Computed values

When Ba2LaNpS6 (P21/c) is calculated with r²SCAN+rVV10, the Ba 5p PDOS per atom integrated over occupied states is 6.0, the barium 5p band centre (filled states only, valence band top at zero) is -12.24 eV, the La 5d PDOS per atom integrated over occupied states is 1.8, the La 4f PDOS per atom integrated over occupied states is 0.2, the lanthanum 4f band centre (filled states only, valence band top at zero) is -1.39 eV and the Np 6d PDOS per atom integrated over occupied states is 2.6. When Ca3Au7Ga4 (C2/m) is calculated with r2SCAN, the Au 5d PDOS per atom integrated over occupied states is 9.7, the DOS-weighted average of E − EF over occupied Au 5d states is -4.97 eV, the Ga 4s PDOS per atom integrated over occupied states is 1.5, the DOS-weighted average of E − EF over occupied Ga 4s states is -6.56 eV, the Ga 4p PDOS per atom integrated over occupied states is 2.7 and the DOS-weighted average of E − EF over occupied Ga 4p states is -3.24 eV.